crystal & space group & system & method & result \\
\hline
stibioclaudetite (SbAsO$_3$) & P2$_1$/c, #14 & - & the study of doping limits (r²SCAN+rVV10, against HSE06's band edges) & n-type doping limit below the CBM 1.16 eV; E$_{pin}$(p-type) − E$_{VBM}$ 0.87 eV \\
ScAsS & Pnma, #62 & neutral $\mathrm{Vac_{Sc}}$ & r2SCAN & vacancy-induced Δμ$_{tot}$ 0.00 μB \\